According to RPBE, adsorbed NO on bare W(110) (adsorbed as the whole molecule, 0.88 per square nanometre) (remark: at best metastable, as a reacted form is lower in r2SCAN+rVV10) has a minimum O-W distance between adsorbate O and surface W of 1.98 Å.